Computed values

α-cristobalite SiO2(101) with 4.9 single silanols per nm², band of the O-H stretch of OH bonded to Hf (the 2nd highest in wavenumber of 3 such; one mode per cell) at the reacting site before the step Hf-O-H* + ZnEt2 → Hf-O-ZnEt* + C2H6 (earlier: HfCl4 binds at O-H and loses Cl as HCl, then H2O replaces the grafted group's Cl with OH, releasing HCl (three times)), 1.6 nm² cell; GGA-PBEsol (remark: not checked against measurements; rough, from few k-points); infrared intensity (per cell, summed over both in-plane directions) 140 km/mol
β-Si3N4(0001) with 6.0 NH2 and 6.0 NH per nm², band of the wag of NH2 bonded to two Si (one mode per cell) at the reacting site after the step N-MoF5* + N2H4 → N-MoF4(NHNH2)* + HF (earlier: MoF6 binds at N-H and loses F as HF; one surface proton had also moved), 1.5 nm² cell; rev-vdW-DF2 (remark: not checked against measurements; the product may have lower forms); infrared intensity (per cell, field normal to the surface) 13 km/mol
Si(100)-(2×1), with one H on each dimer atom, band of the C-O stretch of O bonded to C and Ir (mixed with the antisymmetric deformation of CH3 bonded to C; C-C stretch of CH bonded to two C; the lower in wavenumber of 2 such; one mode per cell) at the reacting site after the step Si-H* + Ir(acac)3 → Si-Ir(acac)2* + Hacac, 1.2 nm² cell; r2SCAN+rVV10 (remark: not checked against measurements; the product may have lower forms); infrared intensity (per cell, field normal to the surface) 0.0 km/mol